DFT results

Ti6Sn2O (Fm-3m), (111) surface, 19.1 Å film | r²SCAN+D3(BJ) | surface energy per unit area: 2.1 J/m²
m-LaNbO<sub>4</sub>, Fe-for-Nb substitution, 1 in 4 | PBEsol+SOC | total spin moment m<sub>s</sub> of the cell: 2.994 μ_B | max. atomic spin moment m<sub>s</sub>: 2.114 μ_B | magnitude of the largest atomic orbital magnetic moment: 0.028 μ_B
(11-20)-oriented SrNiGe<sub>2</sub> surface (R-3m, no. 166), 8.0 Å film | DFT-LDA | calculated bandgap energy: 0.0 eV
(010)-oriented IrSbS surface (Pca2<sub>1</sub>, no. 29), 6.0 Å film | r²SCAN+rVV10 | ionization potential: 4.9 eV